Computed values

P2Se7 [P-1] by r²SCAN+rVV10 => mean P Bader volume 15.2 Å3, mean Se Bader volume 30.6 Å3
Pt2IrTe6 [C2/m] by r²SCAN+rVV10 => Pt 5d PDOS per atom integrated over occupied states 8.9, platinum 5d band centre (filled states only, Fermi level at zero) -4.09 eV, Ir 5d PDOS per atom integrated over occupied states 8.1, iridium 5d band centre (filled states only, Fermi level at zero) -2.74 eV, Te 5s PDOS per atom integrated over occupied states 1.9, tellurium 5s band centre (filled states only, Fermi level at zero) -11.58 eV
GaCl4 [C2/m] by r²SCAN+rVV10 => mean Ga Bader volume 10.9 Å3, mean Cl Bader volume 31.5 Å3
La2CoRhGe4 [Amm2] by DFT (r2SCAN) => resistivity–mean free path product along the worst axis 59.2 ×10⁻¹⁶ Ω m²